r2SCAN gives Sr2Rh4GeSb3 (space group P-4m2) a shortest Rh–Ge bond length of 2.57 Å, a shortest Rh–Sb bond length of 2.57 Å and a shortest Sr–Ge bond length of 3.42 Å.
r2SCAN predicts that La8Sn5Te (space group I-4) has a La 5d orbital occupancy per atom of 2.1, a DOS-weighted average of E − E_F over occupied La 5d states of -1.91 eV, a La 4f orbital occupancy per atom of 0.1, a DOS-weighted average of E − E_F over occupied La 4f states of -1.32 eV, a Sn 5s orbital occupancy per atom of 1.4 and a DOS-weighted average of E − E_F over occupied Sn 5s states of -6.97 eV.
r2SCAN gives Na2Mn2TiSe6 (space group C2/m) a θ_CW of 62 K.
r2SCAN+U+rVV10 predicts that FeScO2Cl2 (space group Pmm2) has a m*_e (∥ layers) of 34 m_0, an electron density-of-states effective mass of 17 m_0, a N_C (300 K) of 1.7e+21 per cm³, an energy separation to the next conduction band of the same spin of 0.07 eV, a hole mass of 4.3 m_0 and an in-plane hole effective mass of 4.9 m_0.
r2SCAN+rVV10 predicts that ZnInBi (space group F-43m) has a R(450 nm) of 64 %, a R(550 nm) of 76 %, a R(633 nm) of 70 % and a R(650 nm) of 70 %.
r2SCAN+rVV10 shifted to the HSE06 gap gives Th2H2TeSe2 (space group R-3m) a lowest photon energy with direct absorption coefficient α_dir ≥ 1 μm⁻¹ of 3.20 eV, a calculated E_onset − E_g of 0.16 eV, a lowest photon energy with direct absorption coefficient α_dir ≥ 10 μm⁻¹ of 3.38 eV, a direct-transition absorption coefficient α(589 nm) of 0.00 per μm and an ideal PCE at 0.5 μm absorber thickness (direct transitions only) of 2.6 %.
r2SCAN gives Y2Ni6B (space group Fm-3m) a Bader partial charge averaged over Y sites of 1.60 e, a Bader partial charge averaged over Ni sites of -0.45 e and a Bader partial charge averaged over B sites of -0.48 e.
r2SCAN shifted to the HSE06 gap predicts that Na2Cu(CO3)(SO4) (space group P21/m) has a refractive index along the b axis at 589 nm of 1.48, a refractive index (589 nm, nearly ⊥ bc plane) of 1.57 and a principal refractive index at 589 nm (axis inclined 6° to c) of 1.68.